DFT results

Within harmonic transition-state theory on optB88-vdW//rev-vdW-DF2, the dissociation of adsorbed CHC into adsorbed CH and C on Si/Ti-terminated C54 TiSi2(131) (a < b < c setting) (remark: the same calculation in rev-vdW-DF2 missed its lab check on barriers; the surface itself rearranges) is found to have a lg(k_rev/s⁻¹) at 300 °C, site-normalised, unit coverages of 0.7.
N2O(ad) → N2(ad) + O(ad) on Cp/Mo(110) (Cp precoverage 2.3 × 10¹⁴ cm⁻²) (1.75 nm² of surface per periodic cell) was studied in harmonic transition-state theory on rev-vdW-DF2 (remark: this method missed its lab check on clean surfaces' barriers), where its lg(k_rev/s⁻¹) at 300 °C, site-normalised, unit coverages equals -13.0 and its log10(sr) at 300 °C, with sr the reactive sticking coefficient without blocking by the layer equals 0.0.
the reaction CHCCCHCHO* + O* → CHCCCHCO* + OH* on Ir(100) was studied in harmonic transition-state theory on r²SCAN+rVV10//rev-vdW-DF2 (remark: the same calculation in rev-vdW-DF2 missed its lab check on barriers; a lower minimum than the products' lies just after the saddle), where its lg(k_rev/s⁻¹) at 300 °C, site-normalised, unit coverages equals 0.2.
Within harmonic transition-state theory on r²SCAN+rVV10//rev-vdW-DF2, the reaction Ru(cymene)(chd)* → Ru(cyclo[C(CH(CH3)2)CHCHC(CH2)CHCH])(chd)* + H* on Ru(0001) (chd: 1,3-cyclohexadiene, cymene: p-cymene) (remark: the same calculation in rev-vdW-DF2 missed its lab check on barriers; an adsorbate's ring lies on the surface, and has nearly left its metal) is found to have a lg(k_rev/s⁻¹) at 300 °C, site-normalised, unit coverages of -17.5.